Simulation summary

## RbK2CoV2O8 in C2/m
r²SCAN+rVV10 results
volume: 14.5 Å³ per atom

## AgBiO2 in Pca21, (120) surface
r²SCAN+rVV10 results
surface energy: 0.76 J/m²